Calculations on NbW3S4Se4 (space group Pm) (-0.75% uniaxial strain along [010]) with r²SCAN+D3(BJ) yield a maximum distance from Nb to its first-shell neighbors of 2.587 Å and an average lateral strain of 0.135 %.

Calculations on HfZrNb2O8 (space group P2/m) (+0.8% uniaxial strain along [001]) with DFT (PBE) yield a maximum distance from Nb to its first-shell neighbors of 2.182 Å and an average lateral strain of -0.305 %.

With DFT (PBE), we obtain for NbW (space group #65) a maximum distance from Nb to its first-shell neighbors of 2.812 Å.

Calculations on Nb₃W₃Zn₄ (space group #38) (under biaxial strain of -2.4% in the (010) plane) with DFT (PBE) yield a maximum distance from Nb to its first-shell neighbors of 2.968 Å and a lattice strain Δd/d0 of the (010) planes of 1.987 %.

With DFT (r2SCAN), we obtain for As₄MoNb (space group #8) (+1.2% uniaxial strain parallel to [010]) a maximum distance from Nb to its first-shell neighbors of 3.417 Å and an average lateral strain of -0.316 %.

Calculations on ordered Ta₀.₂₅Nb₀.₇₅N (space group #25) with DFT (PBE) yield a maximum distance from Nb to its first-shell neighbors of 2.224 Å.

Calculations on Li2TaNbO6 (space group C2) (-0.75% biaxial strain in the (001) plane) with DFT (LDA) yield a maximum distance from Nb to its first-shell neighbors of 2.003 Å and a lattice strain Δd/d0 of the (001) planes of -0.084 %.

Calculations on C₃N₃Nb₅Ti (space group #8) (under biaxial strain of -0.8% in the (010) plane) with DFT (PBE) yield a maximum distance from Nb to its first-shell neighbors of 2.273 Å and a lattice strain Δd/d0 of the (010) planes of 0.527 %.

Calculations on ordered HfTa₁.₅Nb₀.₅C₃ (space group #6) (under biaxial strain of -3% in the (001) plane) with DFT (r2SCAN) yield a maximum distance from Nb to its first-shell neighbors of 2.226 Å and a lattice strain Δd/d0 of the (001) planes of 1.950 %.

Calculations on ordered Ta₀.₅Nb₀.₅P (space group #44) (+1% uniaxial strain parallel to [100]) with DFT (PBE) yield a maximum distance from Nb to its first-shell neighbors of 2.549 Å and an average lateral strain of -0.330 %.

With DFT (PBEsol), we obtain for MoNbS₈Ti₂ (space group #12) (under biaxial strain of +0.5% in the (100) plane) a maximum distance from Nb to its first-shell neighbors of 2.446 Å and a lattice strain Δd/d0 of the (100) planes of -0.426 %.

With DFT (PBEsol), we obtain for Nb3Mo3PtAl (space group Pmm2) a maximum distance from Nb to its first-shell neighbors of 3.105 Å.

Calculations on HfNb3O8 (space group Cmmm) (-0.8% uniaxial strain along [100]) with DFT (PBEsol) yield a maximum distance from Nb to its first-shell neighbors of 2.077 Å and an average lateral strain of 0.217 %.

With DFT (LDA), we obtain for MoNb (space group #65) (under biaxial strain of -3% in the (001) plane) a maximum distance from Nb to its first-shell neighbors of 2.773 Å and a lattice strain Δd/d0 of the (001) planes of 3.308 %.

Calculations on K₃Nb₂O₉Ta (space group #65) (under biaxial strain of -0.8% in the (001) plane) with DFT (PBEsol) yield a maximum distance from Nb to its first-shell neighbors of 2.000 Å and a lattice strain Δd/d0 of the (001) planes of 0.302 %.

Calculations on BiNbO₆Pb₂ (space group #38) with DFT (PBE) yield a maximum distance from Nb to its first-shell neighbors of 1.923 Å.

Calculations on ordered Ta₀.₅Nb₀.₅SbO₅ (space group #6) (under biaxial strain of +2.4% in the (001) plane) with DFT (PBEsol) yield a maximum distance from Nb to its first-shell neighbors of 2.243 Å and a lattice strain Δd/d0 of the (001) planes of -1.918 %.

Calculations on NbMoSe4 (space group Cm) (+0.75% uniaxial strain along [100]) with r²SCAN+D3(BJ) yield a maximum distance from Nb to its first-shell neighbors of 2.593 Å and an average lateral strain of -0.073 %.

Calculations on ordered LaTa₀.₅Nb₀.₅O₄ (space group #3) (+1% uniaxial strain parallel to [001]) with DFT (PBEsol) yield a maximum distance from Nb to its first-shell neighbors of 2.238 Å and an average lateral strain of -0.335 %.

Calculations on N₄NbTi₂V (space group #12) (under biaxial strain of +1.6% in the (100) plane) with DFT (r2SCAN) yield a maximum distance from Nb to its first-shell neighbors of 2.176 Å and a lattice strain Δd/d0 of the (100) planes of -1.298 %.

With DFT (PBEsol), we obtain for ordered KTa₀.₅Nb₀.₅O₃ (space group #38) (under biaxial strain of -0.75% in the (001) plane) a maximum distance from Nb to its first-shell neighbors of 2.153 Å and a lattice strain Δd/d0 of the (001) planes of 0.698 %.

With DFT (PBEsol), we obtain for Mn₂Nb₂ScTa (space group #44) (under biaxial strain of -2% in the (001) plane) a maximum distance from Nb to its first-shell neighbors of 3.035 Å and a lattice strain Δd/d0 of the (001) planes of 2.629 %.

With DFT (PBE), we obtain for scandium niobate (space group #65) (+1.5% uniaxial strain parallel to [100]) a maximum distance from Nb to its first-shell neighbors of 2.025 Å and an average lateral strain of -0.203 %.

Calculations on NbO₄V (space group #65) (+1.5% uniaxial strain parallel to [001]) with DFT (r2SCAN) yield a maximum distance from Nb to its first-shell neighbors of 2.009 Å and an average lateral strain of 0.192 %.